cristobalite-like GeSe2 (space group I-42d), Bi on Se's site by r²SCAN+rVV10 → distance from the Bi atom to its nearest neighbour, Ge (charge +1) 2.78 Å, displacement of the Bi atom from the lattice site (charge +1) 1.02 Å, distance from the Bi atom to its nearest neighbour, Ge (charge 0) 2.71 Å, displacement of the Bi atom from the lattice site (charge 0) 0.61 Å, distance from the Bi atom to its nearest neighbour, Ge (charge -1) 2.67 Å, displacement of the Bi atom from the lattice site (charge -1) 0.48 Å